Computed values

crystal; system; theory; remark; molybdenum 3d5/2 electron binding energy below the Fermi level after calibration against a single experimental peak [eV]; Mo 3d5/2 binding energy shift relative to the substrate peak [eV]
Mo(110) slab with a p(2×1) array of O adatoms in threefold-coordinated hollows (½ monolayer); "surface Mo atom (bonded to O and 10 Mo, and to O of the adsorbate; 1.2 Å below the adsorbate-free surface's top heavy atom; one of 2 alike) beside reacted MeSO3H (split into CH3O3S (on Mo) and H (on O)), areal coverage of 0.89 per square nanometer"; RPBE ΔSCF on r2SCAN+rVV10 geometries; "its lab check passed, but had no case like this; other products may be lower"; 228.02; 0.13